Simulation summary

Q: What does LDA give for Hf0.5Zr0.5O2:Ba (Pca2₁, 6.25% cation-site substitution, 3.12% of O sites vacant for charge balance) ((111) film, biaxial strain ε = 0%, one Hf15Zr15Ba2O62 quasirandom cell, lowest-lying unconstrained +P to −P path found, 32 f.u.) (remark: not checked against measurements; the path passes a structure below both polar states)?
A: The polarization reversal barrier is 23.2 meV per formula unit.

Task: estimate the HSE result for an Au-for-In substitution in cubic In2O3 (6-coordinate In site, mean In–O bond length 2.18 Å, spin-only moments 0 μB (charge +2) and 1 μB (charge +1)) (remark: one charge is never the lowest (negative U)).
Answer: ε(+2/+1) − E_v 1.44 eV and E_c − ε(+2/+1) 1.17 eV

Task: estimate the PBE0-D3(BJ)//ωB97X-D3(BJ) result for the gas-phase formation of SiCl3CH3 and GaH(CH3)2 from SiHCl3 and Ga(CH3)3 via ligand exchange (remark: not checked against measurements).
Answer: enthalpic barrier at 298 K from infinitely separated reactants along the singlet reaction path 79.7 kJ/mol

Task: estimate the r²SCAN result for a (10-10)-oriented surface of Ir-Al compound IrAl3 in P6_3/mmc, no. 194 (Na3As-type structure, 18.5 Å slab, relaxed in the 1×1 cell, a cut that shares one atomic plane's atoms between the two sides, with Al outermost on both sides).
Answer: work function φ 3.7 eV

Task: estimate the rev-vdW-DF2 result for a bilayer of ZrSSe (Se-Zr-S from the bottom) on HfSe2 midway between AbC AcB and AbC BaC stacking (sites lettered from the bottom, anions in capitals, strained to a common lattice) (remark: not checked against measurements; sensitive to the choice of valence shells).
Answer: energy difference relative to the AbC AcB stacking configuration 13.37 meV per unit cell and perpendicular distance between facing atomic planes of neighbouring layers 3.180 Å

Task: estimate the r2SCAN+rVV10 result for an unsupported (101) thin film of I41/amd anatase TiO2 with a thickness of 6 metal-atom layers (In-doped on Ti sites in a 2×1 cell, 2 In and 1 O vacancy per 39 Å² cell, bare, dopants in the middle layers) (remark: not checked against measurements).
Answer: ECN_av(In) 5.4, average bond length around indium 2.098 Å, mean Bader charge q_B of indium 1.97 e, In–In nearest-neighbour separation 3.05 Å, distance from the O vacancy to the nearest In atom 1.85 Å and average change in bond vectors far from the dopants 0.02 Å

Q: What does TASK give for P on Si's site with added H near the interface of pseudomorphic Si0.5Ge0.5 on Si(001) (distance from interface 1 into the Si: 3.4 Å) (remark: one site in one model; one charge is only metastable; the passivant doesn't stay bonded at the defect; its depth differs with its charge; the same calculation in HSE06 missed its lab check)?
A: The defect transition level (+2/0) above E_V of Si0.5Ge0.5 is -0.33 eV and the defect transition level (+1/0) above E_V of Si0.5Ge0.5 is -0.40 eV.

Q: What does PBEsol on r2SCAN geometries give for Sn at an W site in a-WSi2 (mean value over the sites sampled) (remark: not checked against measurements; a learned potential made the glass; some hops differ from the host atom's; only 2 sites gave a value; sites were chosen for an easy hop of the host's atom)?
A: The energy gained on bringing a W vacancy from far away to a neighbouring site is 0.48 eV and the vacancy-assisted diffusion activation energy measured from the W self-diffusion value (difference of migration barriers, less the binding to the vacancy) is -1.93 eV.

Q: What does HSE06 (partly with r2SCAN force constants) + T-matrix and Boltzmann transport give for a Zn interstitial defect in alpha-Ga2O3 (defects of charge +2 at 1×10²⁰ cm⁻³, no scattering by free electrons or holes, mean over crystal directions) (remark: the same calculation in r2SCAN missed its lab check on dopants that give free carriers; the defect's scattering is probably a little low)?
A: The lattice thermal conductivity (T = 300 K, boundary mean free path Λ_b = 20 nm) is 4.86 W/mK, the lattice thermal conductivity (T = 300 K, boundary mean free path Λ_b = 100 nm) is 6.96 W/mK and the lattice thermal conductivity (T = 300 K, boundary mean free path Λ_b = 1000 nm) is 9.92 W/mK.

Q: What does r²SCAN give for a Zn atom (bonded to 4 O; 3.95 Å from the defect) at interstitial H (charge -1; as H on metal; nearest metals In at 1.7 Å, Ga at 1.8 Å, Ga at 2.5 Å, Zn at 3.1 Å and Ga at 3.4 Å) in amorphous InGaZnO_x (In/Ga/Zn molar ratio 1/2/1) (remark: not checked against measurements; a learned potential made the glass; usually not the lowest form at this charge; includes a lasting rearrangement of the glass; without the cell's charged background, about 0.2 eV higher per unit of positive charge; with the core hole its sign may differ)?
A: The Zn 1s binding energy shift without final-state effects, relative to the Zn average in the defect-free film is -0.30 eV and the ΔE_B(Zn 1s, initial state) with respect to the same site in the defect-free cell is -0.39 eV.

Task: estimate the r²SCAN result for Nb on Al's site in RuAl in Pm-3m (remark: not checked against measurements).
Answer: Nb impurity formation energy, referenced to bulk Nb and bulk Al -0.23 eV

Task: estimate the r2SCAN on r2SCAN+rVV10 geometries result for the adsorbed product of the step O-H* + TaCl5 → O-TaCl4* + HCl on amorphous HfO2 with 6.7 OH per nm² (coverage 0.84 per nm²) (remark: one small patch, and a learned potential made the glass; the product may have lower forms).
Answer: E_vac(with adsorbate) − E_vac(without adsorbate) 1.21 eV

Task: estimate the LDA result for Be-Ge codoped zincblende AlN with 16.7% and 16.7% of the cations replaced, respectively (0 GPa, Al32Be8Ge8N48 quasirandom supercell, single configuration) (remark: the same calculation in HSE06 missed its lab check).
Answer: calculated VBM–CBM gap (counting any defect levels) 2.8 eV

Task: estimate the r2SCAN ΔSCF on r2SCAN+rVV10 geometries result for a Cl atom (bonded to 3 Co of the surface) of the adsorbed product of the step TiCl4 → TiCl3* + Cl* on bare Co(0001) (coverage 1.19 per nm²) (remark: not checked against measurements; the product may have lower forms).
Answer: Cl 2p3/2 binding energy shift relative to Cl bonded to Ti in gas-phase TiCl4 (work function of the adsorbate-free surface added) -2.38 eV, Cl 2p3/2 BE shift, initial-state part (adsorbate-free surface WF added, reference: Cl bonded to Ti in gas-phase TiCl4) 0.28 eV and Cl 2p3/2 BE shift due to final-state effects, referenced to Cl bound to Ti in TiCl4 vapor (WF of the adsorbate-free surface added to the BE) -2.66 eV

Q: What does HSE give for a silicon–oxygen divacancy in low quartz (SiO2) (ground-state configuration in each charge state) (remark: the supercell may bias an open shell's anisotropy; depends on the cell's size; not checked against measurements)?
A: The rate of change of the formation energy with equibiaxial tensile strain in (001), charge -1, Fermi level at the top of the valence band is -31 meV/%, the strain derivative of the defect formation energy for uniaxial stress along [100] (tensile strain positive), charge state -1, E_F at the VBM, minimum over defect orientations is -82 meV/% and the maximum strain derivative of the defect formation energy over orientations, uniaxial tension along [100], charge state -1, Fermi level at the VBM is 77 meV/%.

Q: What does r²SCAN give for an In atom (bonded to 5 O; 2.35 Å from the defect) at an O vacancy (charge +2; the missing O was bonded to 3 In; nearest metals In at 2.3 Å, In at 2.5 Å, In at 2.8 Å, In at 3.2 Å and In at 3.2 Å) in amorphous indium zinc oxide with an atomic In:Zn ratio of 5:1 (remark: such values missed their lab check, which had only other elements; a learned potential made the glass)?
A: The C_Q(¹¹⁵In) is -232 MHz and the asymmetry η_Q of the quadrupole coupling tensor is 0.59.

Q: What does binary-encounter-Bethe (BEB) theory on G0W0 levels//ωB97X-D3(BJ) give for gaseous AlHF2 (name: difluorohydridoaluminium) (remark: not checked against measurements)?
A: The k_ion (Maxwellian electrons, k_BT = 2 eV) is 2.4e-17 m³/s, the k_ion (Maxwellian electrons, k_BT = 3 eV) is 3.5e-16 m³/s, the k_ion (Maxwellian electrons, k_BT = 5 eV) is 3.6e-15 m³/s and the k_ion (Maxwellian electrons, k_BT = 10 eV) is 2.5e-14 m³/s.

Task: estimate the HSE result for Co on Si's site in Si2N2O in Cmc21 (net spin 6 μB at charge +1 and 5 μB at charge 0) (remark: from an extrapolated curve; such barriers missed their lab check, and real ones can be far lower).
Answer: Marcus-theory energy barrier to hole capture, initial charge 0 0.11 eV

Task: estimate the HSE06//r2SCAN+rVV10 result for the removal of one surface atom as InBr(g) on Br adsorbed on clean InP(110), coverage 1.4 nm⁻² (1.47 nm^2 surface supercell) (remark: not checked against measurements; an upper bound).
Answer: ΔE_removal at the most favorable site found, with any ligands drawn from the surface 2.38 eV

Task: estimate the HISS + one-dimensional multiphonon theory with HSE06 coupling result for a Cu-for-Y substitution in C-type Y2O3 (6-coordinate Y site, mean Y–O bond length 2.28 Å, spin-only moments 2 μB (charge +2) and 1 μB (charge +1)) (remark: the same atoms are lower as another defect; the host also self-traps holes; such values missed their lab check badly, and real capture can be far faster).
Answer: direct MPE hole capture cross section at 300 K (initial charge +1) 2.1e-19 cm²

Q: What does r2SCAN-D4/SMD//B3LYP-D4 give for H2O2-induced Ge–Si bond oxidation with F⁻ participation in aqueous medium for a cluster mimicking SiGe (GeH(SiH3)2-SiH3) (3 further explicit waters, etchant at 1 mol/L, its parts already together, a second alternative to the lowest path found, multistep oxidation) (remark: this method missed its lab check; ωB97M-V's barriers for Ge and SiGe are far above those from measured etch rates)?
A: The free energy of activation ΔG_act (25 °C, max. rise from reactants or any prior minimum) is 71.0 kJ/mol.

Q: What does r2SCAN+rVV10 on rescaled rev-vdW-DF2 geometries give for the Pd_Zr defect 4.3 Å beneath the Si-terminated (021) surface of ZrSi2 (cell axes ordered c < a < b) (remark: the same calculation in rev-vdW-DF2 missed its lab check on pure metals)?
A: The substitution energy of Pd for Zr relative to bulk Pd and bulk Zr is 3.32 eV and the segregation energy relative to the equivalent site 4.6 Å below the surface (negative if this site is favored) is 0.18 eV.

Q: What does DD-r2SCAN give for a Na-for-Al substitution in α-Al2O3 in R-3c, no. 167 (μ_tot(q = +2) = 2 μB, μ_tot(q = +1) = 3 μB, q = +1 in a metastable atomic configuration) (remark: the spin is unsure; a lower electronic state was found; such values missed their lab check)?
A: The emission FWHM at 0 K for electron capture in charge state +2 is 1.59 eV.

Task: estimate the harmonic transition-state theory on optB88-vdW//rev-vdW-DF2 result for the elementary step AlH(CH3)2* → Al(CH3)2* + H* on the Al termination of Al3Ti(110) at 8.6 nm⁻² Br precoverage (cell cross-section 1.4 nm^2) (remark: the same calculation in rev-vdW-DF2 missed its lab check on clean surfaces' barriers; the surface itself rearranges; the layer rearranges into a lower form than its reference; an adsorbed state may be short-lived; the layer has a lower arrangement that the search missed; counts from the reactant's rearranged layer; may include a further rebuilding of the surface; a lower path, on which other bonds change too, may exist).
Answer: log10 of the rate constant of the forward reaction in s⁻¹ at 200 °C 8.6, log10 of the rate constant of the forward reaction in s⁻¹ at 300 °C 9.3 and log10 of the rate constant of the forward reaction in s⁻¹ at 400 °C 9.8